First-principles data

PBEsol predicts that ZrSiO (P4/nmm, No. 129) has a density of 5.76 g/cm³, an energy above competing phases of 252 meV/atom and a states at Fermi level of 0.21 per eV per atom.
r²SCAN gives Hf2Zr2Os2PdPtSb4 (Pmm2, No. 25) a density of 11.14 g/cm³, an energy above competing phases of 6 meV/atom and a cohesive energy of 5.86 eV/atom.
r²SCAN predicts that BaCu2O4 (I41/a) has a density of 5.87 g/cm³, an energy above competing phases of 42 meV/atom and a cohesive energy of 4.43 eV/atom.
r2SCAN+rVV10 predicts that ReGaGe (P4/nmm, No. 129) has a density of 12.70 g/cm³, an energy above competing phases of 6 meV/atom and a cohesive energy of 5.10 eV/atom.
r2SCAN+rVV10 gives ZnAlPSe (R3m, No. 160) a density of 3.94 g/cm³, an energy above competing phases of 8 meV/atom and a cohesive energy of 3.69 eV/atom.
r²SCAN predicts that MgZr2N3 (C2/m, No. 12) has a density of 5.93 g/cm³, an energy above competing phases of 31 meV/atom, a cohesive energy of 6.29 eV/atom and a states at Fermi level of 0.23 per eV per atom.
r2SCAN+rVV10 gives Pb4MgSe5 (C2/m, No. 12) a density of 7.59 g/cm³, an energy above competing phases of 29 meV/atom and a cohesive energy of 3.56 eV/atom.
r2SCAN+D4 gives PoS2 (R-3m, No. 166) a density of 5.64 g/cm³ and an energy above competing phases of -59 meV/atom.